Simulation summary

1. triclinic C6H7Cl2N [P-1]: r2SCAN+rVV10 bulk/shear modulus ratio 2.32, longitudinal wave velocity 4.08 km s⁻¹, speed of sound (transverse waves) 2.13 km s⁻¹, mean sound velocity v_m 2.39 km s⁻¹, Debye temperature (Θ_D) 325 K, minimum lattice thermal conductivity 0.97 W m-1 K-1